Calculated properties

formula & case & theory & remark & initial-state O 1s core-level binding energy shift relative to the O average in the defect-free film [eV] & initial-state O 1s core-level binding energy shift relative to the same atom in the defect-free structure [eV] \\
\hline
amorphous multicomponent oxide with In, Ga and Zn cations in a mole ratio of 4:1:1 & O atom (bonded to 2 In and 1 Ga; 2.07 Å from the defect) at an O vacancy (charge +2; the missing O was bonded to 3 In and 1 Ga; nearest metals Ga at 2.1 Å, In at 2.5 Å, In at 2.5 Å, In at 2.6 Å and Zn at 2.8 Å) & r2SCAN meta-GGA & not checked against measurements; a learned potential made the glass; without the cell's charged background, about 0.2 eV higher per unit of positive charge; with the core hole its sign may differ & 0.45 & 0.55 \\
amorphous-phase InGaZnO4 & O atom (bonded to 1 In and 2 Ga; 2.62 Å from the defect) at an O vacancy holding two H (charge 0; as two H on metals; the missing O was bonded to 2 In, 1 Ga and 1 Zn; nearest metals In at 2.1 Å, Zn at 2.2 Å, Ga at 2.3 Å, In at 2.6 Å and Zn at 3.0 Å) & r2SCAN meta-GGA & not checked against measurements; a learned potential made the glass; with the core hole its sign may differ & -0.24 & 0.31 \\
amorphous oxide of In and Zn in the atomic ratio 1:1 & O atom (bonded to 4 Zn; 2.44 Å from the defect) at interstitial H (charge -1; as a hydroxyl; nearest metals Zn at 2.4 Å, Zn at 2.6 Å, Zn at 2.7 Å, Zn at 2.7 Å and Zn at 2.9 Å) & r2SCAN meta-GGA & not checked against measurements; a learned potential made the glass; it may ionize in a larger cell; metals trap two of the electrons, and in HSE06 such forms are almost never as stable as charge +1; includes a lasting rearrangement of the glass; without the cell's charged background, about 0.2 eV higher per unit of positive charge; with the core hole its sign may differ & 0.25 & -0.14 \\
amorphous oxide of Ga and Zn in the atomic ratio 1:2 & O atom (bonded to 1 Ga and 3 Zn; 3.25 Å from the defect) at an O vacancy (charge 0; the missing O was bonded to 2 Ga and 1 Zn; nearest metals Ga at 1.6 Å, Ga at 1.6 Å, Zn at 2.9 Å, Zn at 3.4 Å and Zn at 3.4 Å) & r2SCAN meta-GGA & not checked against measurements; a learned potential made the glass; includes a lasting rearrangement of the glass; with the core hole its sign may differ & 0.08 & -0.47 \\
amorphous In-Ga-Zn oxide (In:Ga:Zn = 4:2:3) & O atom (bonded to 2 In and 2 Zn; 3.24 Å from the defect) at an O vacancy holding one H (charge -1; as H on metal; the missing O was bonded to 2 In and 2 Zn; nearest metals In at 2.1 Å, Zn at 2.2 Å, Zn at 2.3 Å, In at 2.4 Å and In at 2.8 Å) & r2SCAN meta-GGA & not checked against measurements; a learned potential made the glass; it may ionize in a larger cell; metals trap two of the electrons, and in HSE06 such forms are almost never as stable as charge +1; without the cell's charged background, about 0.2 eV higher per unit of positive charge; with the core hole its sign may differ & 0.02 & 0.08 \\
amorphous In-Ga-Zn oxide (In:Ga:Zn = 1:3:2) & O atom (bonded to 2 Ga and 1 Zn; 3.10 Å from the defect) at an O vacancy holding one H (charge +1; as H on metal; the missing O was bonded to 2 Ga and 1 Zn; nearest metals Ga at 2.0 Å, Ga at 2.0 Å, Zn at 2.9 Å, Ga at 3.2 Å and Ga at 3.3 Å) & r2SCAN meta-GGA & not checked against measurements; a learned potential made the glass; without the cell's charged background, about 0.2 eV higher per unit of positive charge; with the core hole its sign may differ & 0.47 & 0.20 \\
amorphous multicomponent oxide with In, Ga and Zn cations in a mole ratio of 1:1:2 & O atom (bonded to 2 In and 2 Zn; to 1 In and 2 Zn without the defect; 3.10 Å from the defect) at an O vacancy holding one H (charge +1; as H on metal; the missing O was bonded to 1 In, 1 Ga and 2 Zn; nearest metals Zn at 1.9 Å, Ga at 1.9 Å, In at 2.2 Å, Zn at 2.4 Å and In at 3.4 Å) & r2SCAN meta-GGA & not checked against measurements; a learned potential made the glass; without the cell's charged background, about 0.2 eV higher per unit of positive charge; with the core hole its sign may differ & -0.01 & 0.15 \\
amorphous multicomponent oxide with In, Ga and Zn cations in a mole ratio of 2:1:1 & O atom (bonded to 3 In and 1 Zn; 3.63 Å from the defect) at an O vacancy (charge 0; the missing O was bonded to 4 In; nearest metals In at 1.7 Å, In at 1.9 Å, In at 2.4 Å, In at 2.7 Å and In at 3.6 Å) & r2SCAN meta-GGA & not checked against measurements; a learned potential made the glass; with the core hole its sign may differ & 0.07 & 0.24 \\
amorphous In-Ga-Zn oxide (In:Ga:Zn = 2:1:2) & O atom (bonded to 1 In and 2 Ga; 2.96 Å from the defect) at an O vacancy (charge 0; the missing O was bonded to 1 In, 1 Ga and 1 Zn; nearest metals Ga at 1.6 Å, Zn at 1.6 Å, In at 2.0 Å, In at 3.5 Å and Ga at 3.6 Å) & r2SCAN meta-GGA & not checked against measurements; a learned potential made the glass; with the core hole its sign may differ & 0.12 & -0.03 \\
amorphous multicomponent oxide with In, Ga and Zn cations in a mole ratio of 3:1:2 & O atom (bonded to 3 In; 3.53 Å from the defect) at an O vacancy (charge 0; the missing O was bonded to 1 In, 1 Ga and 2 Zn; nearest metals Ga at 1.8 Å, Zn at 1.9 Å, Zn at 2.4 Å, In at 2.5 Å and In at 3.4 Å) & r2SCAN meta-GGA & not checked against measurements; a learned potential made the glass; with the core hole its sign may differ & -0.47 & -0.05 \\
amorphous Ga2O3 & O atom (bonded to 3 Ga; 3.95 Å from the defect) at interstitial H (charge -1; as H on metal; nearest metals Ga at 1.6 Å, Ga at 2.5 Å, Ga at 2.6 Å, Ga at 2.8 Å and Ga at 3.7 Å) & r2SCAN meta-GGA & not checked against measurements; a learned potential made the glass; usually not the lowest form at this charge; includes a lasting rearrangement of the glass; without the cell's charged background, about 0.2 eV higher per unit of positive charge; with the core hole its sign may differ & 0.45 & 0.07 \\
amorphous multicomponent oxide with In, Ga and Zn cations in a mole ratio of 3:1:1 & O atom (bonded to 3 In and 1 Ga; 2.94 Å from the defect) at an O vacancy holding one H (charge -1; as H on metal; the missing O was bonded to 2 In and 1 Ga; nearest metals Ga at 1.9 Å, In at 2.2 Å, In at 2.5 Å, In at 3.5 Å and In at 3.7 Å) & r2SCAN meta-GGA & not checked against measurements; a learned potential made the glass; it may ionize in a larger cell; metals trap two of the electrons, and in HSE06 such forms are almost never as stable as charge +1; without the cell's charged background, about 0.2 eV higher per unit of positive charge; with the core hole its sign may differ & -0.20 & -0.08 \\
amorphous In-Zn oxide (In:Zn = 1:3) & O atom (bonded to 4 Zn; 2.91 Å from the defect) at interstitial H (charge -1; as a hydroxyl; nearest metals Zn at 2.2 Å, Zn at 2.3 Å, Zn at 2.4 Å, Zn at 2.6 Å and In at 2.8 Å) & r2SCAN meta-GGA & not checked against measurements; a learned potential made the glass; it may ionize in a larger cell; metals trap two of the electrons, and in HSE06 such forms are almost never as stable as charge +1; without the cell's charged background, about 0.2 eV higher per unit of positive charge; with the core hole its sign may differ & -0.04 & 0.43 \\
amorphous oxide of In and Ga in the atomic ratio 1:2 & O atom (bonded to 1 In and 2 Ga; 3.90 Å from the defect) at an O vacancy (charge 0; the missing O was bonded to 4 In; nearest metals In at 1.9 Å, In at 2.1 Å, In at 2.2 Å, Ga at 3.3 Å and In at 3.6 Å) & r2SCAN meta-GGA & not checked against measurements; a learned potential made the glass; with the core hole its sign may differ & 0.50 & 0.01 \\
amorphous oxide of In and Ga in the atomic ratio 3:1 & O atom (bonded to 3 In; 3.87 Å from the defect) at interstitial H (charge +1; as a hydroxyl; nearest metals In at 2.5 Å, In at 2.6 Å, In at 2.8 Å, In at 2.9 Å and In at 2.9 Å) & r2SCAN meta-GGA & not checked against measurements; a learned potential made the glass; without the cell's charged background, about 0.2 eV higher per unit of positive charge; with the core hole its sign may differ & 0.12 & 0.29 \\
amorphous multicomponent oxide with In, Ga and Zn cations in a mole ratio of 5:1:6 & O atom (bonded to 1 Ga and 3 Zn; 3.02 Å from the defect) at interstitial H (charge -1; as a hydroxyl; nearest metals Zn at 2.4 Å, Ga at 2.5 Å, Zn at 2.6 Å, In at 2.8 Å and In at 3.0 Å) & r2SCAN meta-GGA & not checked against measurements; a learned potential made the glass; it may ionize in a larger cell; metals trap two of the electrons, and in HSE06 such forms are almost never as stable as charge +1; without the cell's charged background, about 0.2 eV higher per unit of positive charge; with the core hole its sign may differ & 0.02 & -0.26 \\